When the initial uptake of tricarbonyl(trimethylenemethane)ruthenium after the inhibitor (dimethylamino)trimethylsilane (100 Pa; a layer with a one-molecule gap in each cell wherever it stays) on clean Mo(110) vs. amorphous SiO₂ with 4.1 OH/nm² (under 10 Pa of precursor) is calculated with transition-state theory on r2SCAN+rVV10 (no better than guessing on published processes) (remark: this method missed its lab check on sticking probabilities; first steps on ideal surfaces, not a film's selectivity; one patch of a glass that a learned potential made; the reference surface relaxed to a lower form; the slab has a lower form; this approach missed its lab check on selectivity; uptake on Mo(110) may be too high; uptake on SiO2 is rough), the log10 of the uptake rate on Mo(110) over that on SiO2 (150 °C) is 18.1.